Simulation summary

Task: estimate the WC result for Ti3Nb2AlRu6 in No. 12 (remark: doubtful: it includes the strain energy of another functional's geometry).
Answer: energy of mixing from TiNbRu2 and TiAlRu2 in the P4/mmm structure -61.10 meV/atom